DFT results

crystal & symmetry & method & remark & magnetic moment per atom [Bohr magnetons per atom] \\
\hline
Cd12HLiTe15Zn3 & R3m, rhombohedral & HSEsol & - & 0.00 \\
niobium vanadium selenide (Nb2VSe4) & P2_1/m, monoclinic & r2SCAN & - & 0.00 \\
cadmium indium oxide & Pnma, orthorhombic & LDA & - & 0.00 \\
Co21PdAl17Te2 & I4mm & r2SCAN & the magnetic order is undecided & 0.22 \\
Ti2V2SnC3 & P63/mmc & r2SCAN & the magnetic order is undecided & 0.18 \\
BeCa2F4O4S & Amm2, orthorhombic & r2SCAN+rVV10 & - & 0.00 \\
TaNb2CdP2S2 & P-6m2 & r2SCAN & - & 0.00 \\
platinum telluride (PtTe5) & P2/m, monoclinic & r2SCAN+rVV10 & - & 0.00 \\
BCuMg30Se32 & P-43m, cubic & HSEsol & - & 0.00 \\
O6SbSrTa & P312, trigonal & HSE06 & - & 0.00 \\
praseodymium rhodium telluride (Pr3RhTe4) & Cc, monoclinic & r2SCAN+rVV10 & 4f moments left out & 0.00 \\
Co5B2As & I4/mcm & r2SCAN & - & 0.74 \\
In14La16O48RuSn & P-1, triclinic & r2SCANh & - & 0.00 \\
As3C5Ta3V4 & P3m1, trigonal & r2SCAN & - & 0.00 \\
LiRhAl2 intermetallic & Cmme, orthorhombic & r2SCAN & - & 0.00 \\
Al2CSiSr & Cmcm, orthorhombic & r2SCAN & - & 0.00 \\
Ti2AuC & P63/mmc & PBEsol & - & 0.00 \\
Sr2Ti6N9 & P-31m & r2SCAN & - & 0.00 \\
yttrium tetraboride & P4/mbm, tetragonal & r2SCAN & - & 0.00 \\
calcium carbide (Ca2C3) & Pa-3, cubic & r2SCAN+rVV10 & - & 0.00 \\
NbRb3S3Te & Pmc2_1, orthorhombic & r2SCAN+rVV10 & - & 0.00 \\
K3CaMg5Al3P8 & P1 & r2SCAN & - & 0.00 \\
VN & P63/mmc & r2SCAN & - & 0.00 \\
Al2MgO6Si & Cmcm, orthorhombic & r2SCAN & - & 0.00 \\
Li2CaMo6Se8 & P1 & r2SCAN & - & 0.00 \\
lithium zinc phosphide & F-43m, cubic & r2SCAN+rVV10 & - & 0.00 \\
Mg11Zn4TiS16 & I4/mmm & r2SCAN & the magnetic order is undecided & 0.05 \\
AsLa3Te3 & Pnma, orthorhombic & r2SCAN+rVV10 & - & 0.00 \\
Sr3CaBi12 intermetallic & Pm, monoclinic & r2SCAN+rVV10 & - & 0.00 \\
Mg6VO8 & Fm-3m & r2SCAN+U & the magnetic order is undecided & 0.07 \\
AgAl8Bi22LaO48 & Pm, monoclinic & r2SCANh & - & 0.00 \\
Cs2Cd6S7 & P-421m & r2SCAN+rVV10 & - & 0.00 \\